amorphous In-Ga-Zn oxide (In:Ga:Zn = 1:1:2), O atom (neighbours Ga at 1.86 Å (which has 4 O), Zn at 2.04 Å (4 O), In at 2.13 Å (4 O), In at 2.46 Å (6 O); 2.4 Å from the defect) at an O vacancy holding one H (charge +1; as H on metal; the missing O was bonded to 1 In, 1 Ga and 2 Zn; nearest metals Zn at 2.0 Å, Zn at 2.0 Å, In at 2.2 Å, Ga at 2.5 Å and Zn at 3.4 Å); HSE06 ΔSCF on r2SCAN geometries (remark: not checked against measurements; a learned potential made the glass; without the cell's charged background, about 0.2 eV higher per unit of positive charge); O 1s core-level binding energy shift relative to the O average in the defect-free film 0.59 eV